amorphous SiO2 surface with an OH density of 4.1 nm⁻², phenol adsorbed, 1.45 nm² cell, gas at 10 Pa / transition-state theory on r2SCAN+rVV10 (remark: not checked against measurements; one patch of a glass that a learned potential made; the reference surface relaxed to a lower form; the slab has a lower form) / log₁₀ of the equilibrium fractional surface coverage of the undissociated molecule at 250 °C, reactions excluded -3.8
clean Pt(111) surface, tetrakis(dimethylamido)hafnium adsorbed on a full inhibitor layer of acetylacetone (enol) (bound by Hacac → C5H7O2* + ½ H2; 2.4 per nm²), less one molecule per cell,, 1.67 nm² cell, gas at 10 Pa / transition-state theory on rev-vdW-DF2//r2SCAN+rVV10 (remark: not checked against measurements; with estimated vibrations) / log₁₀ of the equilibrium fractional surface coverage of the undissociated molecule at 250 °C, reactions excluded -6.1
pristine (100) surface of TiN, MoF6 adsorbed on a full inhibitor layer of butanal (bound by butanal → C4H7O* + ½ H2; 5.6 per nm²), less one molecule per cell,, 1.78 nm² cell, gas at 10 Pa / transition-state theory on rev-vdW-DF2//r2SCAN+rVV10 (remark: not checked against measurements; with estimated vibrations) / log₁₀ of the equilibrium fractional surface coverage of the undissociated molecule at 400 °C, reactions excluded 0.0
bare Ru(0001), methoxo(methyl)bis(methylcyclopentadienyl)hafnium adsorbed on a full inhibitor layer of butylphosphonic acid (bound by BuPO3H2 → PC4H10O3* + ½ H2; 5.7 per nm²), 1.57 nm² cell, gas at 10 Pa / transition-state theory on rev-vdW-DF2//r2SCAN+rVV10 (remark: not checked against measurements; the reference layer relaxed to a lower form; with estimated vibrations) / log₁₀ of the equilibrium fractional surface coverage of the undissociated molecule at 250 °C, reactions excluded -10.1
clean W(110) surface, (cyclopentadienyl)tris(dimethylamido)hafnium adsorbed on a full inhibitor layer of isopropanol (bound by iPrOH → C3H7O* + ½ H2; 4.0 per nm²), 1.48 nm² cell, gas at 10 Pa / transition-state theory on optB88-vdW//r2SCAN+rVV10 (remark: not checked against measurements; with estimated vibrations) / log₁₀ of the equilibrium fractional surface coverage of the undissociated molecule at 250 °C, reactions excluded -6.9
amorphous HfO2 with 6.7 OH per nm², HfI4 adsorbed on a full inhibitor layer of acetylacetone (enol) (bound by Hacac + OH* → C5H7O2* + H2O; 3.3 per nm²), less one molecule per cell,, 1.19 nm² cell, gas at 10 Pa / transition-state theory on r2SCAN+rVV10 (remark: not checked against measurements; one patch of a glass that a learned potential made; with estimated vibrations) / log₁₀ of the equilibrium fractional surface coverage of the undissociated molecule at 250 °C, reactions excluded -1.2
amorphous Si3N4 film surface with NH2 and NH site densities of 4.3 and 4.3 nm⁻², respectively, bis(acetylacetonato)dioxomolybdenum adsorbed on a full inhibitor layer of acetic acid (bound by AcOH + NH2* → C2H3O2* + NH3; 4.3 per nm²), 1.16 nm² cell, gas at 10 Pa / transition-state theory on rev-vdW-DF2//r2SCAN+rVV10 (remark: not checked against measurements; one patch of a glass that a learned potential made; the slab has a lower form; with estimated vibrations) / log₁₀ of the equilibrium fractional surface coverage of the undissociated molecule at 250 °C, reactions excluded -7.2
a-MoO3 with 4.1 OH/nm² (Mo native oxide model), H2O adsorbed on a full inhibitor layer of aniline (bound by aniline + OH* → C6H6N* + H2O; 2.7 per nm²), 1.46 nm² cell, gas at 10 Pa / transition-state theory on optB88-vdW//r2SCAN+rVV10 (remark: r2SCAN+rVV10 missed its lab check on layers' densities and losses; one patch of a glass that a learned potential made) / log₁₀ of the equilibrium fractional surface coverage of the undissociated molecule at 250 °C, reactions excluded -7.6
amorphous Ta2O5 with 4.7 OH per nm², MoCl5 adsorbed on a full inhibitor layer of acetic acid (bound by AcOH + OH* → C2H3O2* + H2O; 3.9 per nm²), 1.27 nm² cell, gas at 10 Pa / transition-state theory on optB88-vdW//r2SCAN+rVV10 (remark: not checked against measurements; one patch of a glass that a learned potential made; the slab has a lower form; with estimated vibrations) / log₁₀ of the equilibrium fractional surface coverage of the undissociated molecule at 400 °C, reactions excluded -2.6
amorphous TiO2 with 4.1 OH per nm², tetrakis(dimethylamido)hafnium adsorbed on a full inhibitor layer of trimethoxy(propyl)silane (bound by Si(nPr)(OMe)3 + H* → SiC5H13O2* + CH4O; 2.0 per nm²), 1.46 nm² cell, gas at 10 Pa / transition-state theory on HSE06-D3(BJ)//r2SCAN+rVV10 (remark: not checked against measurements; one patch of a glass that a learned potential made; with estimated vibrations) / log₁₀ of the equilibrium fractional surface coverage of the undissociated molecule at 250 °C, reactions excluded -6.8
amorphous WO3 with 4.1 OH per nm² (a model of tungsten's native oxide), tris(acetylacetonato)ruthenium adsorbed, 1.46 nm² cell, gas at 10 Pa / transition-state theory on HSE06-D3(BJ)//r2SCAN+rVV10 (remark: not checked against measurements; one patch of a glass that a learned potential made) / log₁₀ of the equilibrium fractional surface coverage of the undissociated molecule at 250 °C, reactions excluded -2.6
hydroxylated m-ZrO2(-111) slab carrying 4.5 bridging OH per nm², bis(ethylcyclopentadienyl)ruthenium adsorbed on a full inhibitor layer of butanethiol (bound by BuSH + OH* → C4H9S* + H2O; 3.0 per nm²), less one molecule per cell,, 1.33 nm² cell, gas at 10 Pa / transition-state theory on HSE06-D3(BJ)//r2SCAN+rVV10 (remark: not checked against measurements; with estimated vibrations) / log₁₀ of the equilibrium fractional surface coverage of the undissociated molecule at 250 °C, reactions excluded -2.5
clean Cu(111) surface, bis(cyclopentadienyl)ruthenium adsorbed on a full inhibitor layer of butylphosphonic acid (bound by BuPO3H2 → PC4H10O3* + ½ H2; 5.4 per nm²), less one molecule per cell,, 1.48 nm² cell, gas at 10 Pa / transition-state theory on r2SCAN+rVV10 (remark: not checked against measurements; the reference layer relaxed to a lower form; with estimated vibrations) / log₁₀ of the equilibrium fractional surface coverage of the undissociated molecule at 250 °C, reactions excluded -8.3
amorphous Al2O3 surface with an OH density of 7.2 nm⁻², tricarbonyl(trimethylenemethane)ruthenium adsorbed on a full inhibitor layer of aniline (bound by aniline + OH* → C6H6N* + H2O; 4.5 per nm²), 1.11 nm² cell, gas at 10 Pa / transition-state theory on rev-vdW-DF2//r2SCAN+rVV10 (remark: not checked against measurements; one patch of a glass that a learned potential made; the slab has a lower form; with estimated vibrations) / log₁₀ of the equilibrium fractional surface coverage of the undissociated molecule at 250 °C, reactions excluded -10.5
amorphous Si2N2O surface model with NH2, OH and NH groups at respective areal densities of 1.7, 3.4 and 3.4 nm⁻², SiHCl3 adsorbed, 1.18 nm² cell, gas at 10 Pa / transition-state theory on r2SCAN+rVV10 (remark: not checked against measurements; includes a surface proton's move; one patch of a glass that a learned potential made; the slab has a lower form) / log₁₀ of the equilibrium fractional surface coverage of the undissociated molecule at 250 °C, reactions excluded -9.8
OH/4H-SiC(0001) (one OH on every first-layer Si), tricarbonyl(trimethylenemethane)ruthenium adsorbed, 0.98 nm² cell, gas at 10 Pa / transition-state theory on HSE06-D3(BJ)//r2SCAN+rVV10 (remark: not checked against measurements; on the hexagonally stacked one of this polytype's two terraces) / log₁₀ of the equilibrium fractional surface coverage of the undissociated molecule at 250 °C, reactions excluded -9.0
clean Mo(110) surface, H2O adsorbed on a full inhibitor layer of bis(dimethylamino)dimethylsilane (bound by SiMe2(NMe2)2 → SiC6H17N2* + ½ H2; 2.0 per nm²), 1.54 nm² cell, gas at 10 Pa / transition-state theory on r2SCAN+rVV10 (remark: this method missed its lab check on layers' densities and losses; includes a rearrangement of the surface) / log₁₀ of the equilibrium fractional surface coverage of the undissociated molecule at 250 °C, reactions excluded -9.2
clean NiSi(010) (Pnma setting, b the shortest axis), MoCl5 adsorbed on a full inhibitor layer of aniline (bound by aniline → C6H6N* + H*; 2.7 per nm²), 1.13 nm² cell, gas at 10 Pa / transition-state theory on rev-vdW-DF2//r2SCAN+rVV10 (remark: not checked against measurements; the slab has a lower form; with estimated vibrations) / log₁₀ of the equilibrium fractional surface coverage of the undissociated molecule at 400 °C, reactions excluded -0.1